Task: estimate the r2SCAN result for the (1 1 1) face of W2Sc (No. 227).
Answer: surface energy 2.60 J/m^2

Q: What does r2SCAN give for the (11-26) surface of Sc3Fe7B2 (R-3m)?
A: The surface energy is 2.27 J/m^2.

Task: estimate the r2SCAN result for the (012) surface of MnPd2 (Pnma).
Answer: surface energy 1.70 J/m^2

Task: estimate the r2SCAN result for the (0 0 1) face of Co2UGe2 (No. 139).
Answer: surface energy 1.58 J/m^2

Task: estimate the r2SCAN+U+rVV10 result for the (0 1 0) face of TiBa2OF6 (No. 9).
Answer: surface energy 0.53 J/m^2

Task: estimate the r2SCAN result for the (1 0 -1) face of PbNa4O4 (No. 2).
Answer: surface energy 0.59 J/m^2

Q: What does r2SCAN give for the (0 1 1) face of Ir3Li (No. 44)?
A: The surface energy is 2.26 J/m^2.

Q: What does r2SCAN give for the (1 1 0) face of thortveitite-type Lu2Si2O7?
A: The surface energy is 1.16 J/m^2.

Q: What does r2SCAN give for the (1 1 0) face of EuNa2GeS4 (No. 121) (remark: may be polar)?
A: The surface energy is 0.65 J/m^2.

Task: estimate the r2SCAN+rVV10 result for the (001) surface of Bi3NbO7 (P-1).
Answer: surface energy 0.57 J/m^2

Q: What does r2SCAN give for the (1 0 3) face of Hf2Si (No. 140)?
A: The surface energy is 2.50 J/m^2.

Task: estimate the r2SCAN+rVV10 result for the (10-14) face of rhombohedral AlBiO3.
Answer: surface energy 1.51 J/m^2

Q: What does r2SCAN give for the (3 1 0) face of Fe3Mn (No. 223)?
A: The surface energy is 2.52 J/m^2.

Q: What does r2SCAN+rVV10 give for the (1 1 2) face of Sr2Si5N8 (No. 31) (remark: may be polar)?
A: The surface energy is 2.27 J/m^2.

Q: What does r2SCAN give for the (001) surface of Bi3InTa4O16 (P1)?
A: The surface energy is 0.71 J/m^2.

Task: estimate the r2SCAN result for the (2 1 1) face of MgAs2 (No. 98) (remark: may be polar).
Answer: surface energy 0.66 J/m^2

Task: estimate the r2SCAN result for the (10-10) surface of Sc2O2Se (P63/mmc).
Answer: surface energy 0.76 J/m^2

Task: estimate the r2SCAN result for the (11-20) face of Co3Ta2Si (No. 194).
Answer: surface energy 2.77 J/m^2

Q: What does r2SCAN give for the (1 0 0) face of Ru3Sr2O8 (No. 12)?
A: The surface energy is 0.90 J/m^2.

Task: estimate the r2SCAN result for the (210) surface of Ni2B (Pnma) (no spin).
Answer: surface energy 2.22 J/m^2

Q: What does r2SCAN give for the (1 0 1) face of Al2Nb3 (No. 127)?
A: The surface energy is 2.54 J/m^2.

Q: What does r2SCAN give for the (1 1 0) face of HfRbF5 (No. 64)?
A: The surface energy is 0.33 J/m^2.

Q: What does r2SCAN+rVV10 give for the (1 0 -1) face of Si2TeSe (No. 6) (remark: perhaps lowered by a distortion)?
A: The surface energy is 0.32 J/m^2.

Q: What does r2SCAN+rVV10 give for the (10-11) face of LiPF6·3H2O (No. 186)?
A: The surface energy is 0.23 J/m^2.